Computed values

crystal & space group & functional & lifetime of electrons 15 eV above the conduction bottom by G0W0 [fs] \\
\hline
NaAg$_{3}$Ti$_{2}$Se$_{6}$ (sodium silver titanium selenide) & P1, no. 1 & G₀W₀@r²SCAN & 0.46 \\
Li$_{4}$O$_{5}$Te & I4/m, no. 87 & G₀W₀@r²SCAN & 8.54 \\